Simulation summary

1. Sr<sub>2</sub>LaSbO<sub>6</sub> [R-3]: r²SCAN splitting of the top two valence bands 0.06 eV
2. Ba6PoO8 [Fm-3m]: r2SCAN shifted to the HSE06 gap direct-transition absorption onset at α = 10 × 10⁴ cm⁻¹ 3.88 eV, direct-transition absorption coefficient α(589 nm) 0.00 per μm, limiting efficiency of a 0.5-micrometre-thick solar cell based on the direct absorption spectrum 0.2 %
3. NbPt<sub>12</sub>Al<sub>3</sub> [P4/mmm]: r²SCAN Nb 4d PDOS per atom integrated over occupied states 4.0, barycentre of the filled part of the Nb 4d band referenced to the Fermi energy -4.06 eV, Pt 5d PDOS per atom integrated over occupied states 8.9, barycentre of the filled part of the Pt 5d band referenced to the Fermi energy -3.76 eV, Al 3p PDOS per atom integrated over occupied states 2.1, barycentre of the filled part of the Al 3p band referenced to the Fermi energy -5.06 eV
4. ScInWO<sub>6</sub> [P-31c]: r2SCAN shifted to the HSE06 gap direct-transition absorption onset at α = 1 × 10⁴ cm⁻¹ 4.45 eV, calculated blueshift of the absorption onset from the bandgap 0.41 eV, direct-transition absorption onset at α = 10 × 10⁴ cm⁻¹ 4.75 eV, direct-transition absorption coefficient α(589 nm) 0.00 per μm, limiting efficiency of a 0.5-micrometre-thick solar cell based on the direct absorption spectrum 0.0 %